Calculated properties

With r2SCAN meta-GGA, we obtain for Sc6Os6AuGa16 (space group Fm-3m) a volume per atom of 17 A^3/atom.